Simulation summary

At the r2SCAN level, Cs6OTe2 (Fm-3m, cubic) shows a formation energy from the elements of -1.3 eV/atom.
According to r2SCAN, KHIBr (P63mc, hexagonal) has a cell volume per atom of 41 Å^3/atom.